Ag15Hg2Al15O32 [Cm, no. 8] by DFT-HSE06 -> calculated bandgap energy 2.37 eV